Simulation summary

- wulfenite (PbMoO4) (I41/a): DFT (r2SCAN) E<sub>coh</sub> 5.28 eV atom⁻¹
- Rh2TiSn (I4/mmm), on the r2SCAN structure: RPA E<sub>coh</sub> 5.61 eV atom⁻¹
- spinel-type K<sub>2</sub>Hg(CN)<sub>4</sub>: DFT (r2SCAN) E<sub>coh</sub> 4.71 eV atom⁻¹
- rhombohedral KBiSe<sub>2</sub> (R-3m): r²SCAN+rVV10 E<sub>coh</sub> 3.15 eV atom⁻¹
- FeB-type HfSi (Pnma): r²SCAN+rVV10 E<sub>coh</sub> 6.63 eV atom⁻¹
- rhombohedral ScCl<sub>3</sub> (R-3), geometry: r2SCAN-rVV10: diffusion Monte Carlo E<sub>coh</sub> 4.37 eV atom⁻¹ [experiment: cohesive energy = 4.45 eV per atom (heats of formation)]
- 1T-TiS<sub>2</sub>: DFT (r2SCAN) E<sub>coh</sub> 5.03 eV atom⁻¹ [experiment: cohesive energy = 326.2 kcal/mol (CdI2 type)]
- full-Heusler Pd<sub>2</sub>HfGa: DFT (r2SCAN) E<sub>coh</sub> 5.12 eV atom⁻¹
- CdO (Fm-3m): DFT (r2SCAN) E<sub>coh</sub> 3.21 eV atom⁻¹ [experiment: cohesive energy = 3.1916 eV per atom (cubic, 0 K)]
- Fe3Al2Si3O12 (Ia-3d): DFT (r2SCAN) E<sub>coh</sub> 6.01 eV atom⁻¹
- Pb2Nb2O3(SeO3)4 (C2/c): r²SCAN+rVV10 E<sub>coh</sub> 4.80 eV atom⁻¹
- cubic UO (Fm-3m): DFT (r2SCAN) E<sub>coh</sub> 6.76 eV atom⁻¹
- Pb5S2I6 (C2/m): DFT (r2SCAN) E<sub>coh</sub> 2.84 eV atom⁻¹
- monoclinic Sb<sub>2</sub>O<sub>5</sub> (C2/c): DFT (r2SCAN) E<sub>coh</sub> 4.13 eV atom⁻¹ [experiment: cohesive energy = 4.2 eV per atom]
- thiospinel CuRh<sub>2</sub>S<sub>4</sub>: r²SCAN+rVV10 E<sub>coh</sub> 4.59 eV atom⁻¹
- body-centered cubic K: r²SCAN+rVV10 E<sub>coh</sub> 0.92 eV atom⁻¹ [experiment: cohesive energy = 21.3 kcal/mol, or 0.924 eV per atom (sublimation enthalpy)]
- triclinic Pb<sub>2</sub>V<sub>2</sub>O<sub>5</sub>(SeO<sub>3</sub>)<sub>2</sub> (P-1): DFT (r2SCAN) E<sub>coh</sub> 4.71 eV atom⁻¹
- trigonal ZrSeS (P3m1): DFT (r2SCAN) E<sub>coh</sub> 5.41 eV atom⁻¹
- cubic NaClO<sub>3</sub> (P2<sub>1</sub>3), geometry optimized with r2SCAN: diffusion Monte Carlo E<sub>coh</sub> 2.77 eV atom⁻¹
- α-Ti (P6<sub>3</sub>/mmc): r²SCAN+rVV10 E<sub>coh</sub> 4.90 eV atom⁻¹ [experiment: cohesive energy = 470 kJ/mol (heat of atomisation)]
- hexagonal Cr<sub>2</sub>GaC (P6<sub>3</sub>/mmc): r²SCAN+rVV10 E<sub>coh</sub> 4.68 eV atom⁻¹
- L12 YPt3 (Pm-3m): r²SCAN+rVV10 E<sub>coh</sub> 6.73 eV atom⁻¹
- trigonal Na<sub>2</sub>SO<sub>3</sub> (P-3): DFT (r2SCAN) E<sub>coh</sub> 4.08 eV atom⁻¹ [experiment: cohesive energy = 2364 kJ/mol (enthalpy of atomisation at 298 K)]
- orthorhombic Ir<sub>2</sub>S<sub>3</sub> (Pbcn), geometry optimized with r2SCAN: RPA E<sub>coh</sub> 4.98 eV atom⁻¹ [experiment: cohesive energy = 5.06 eV per atom]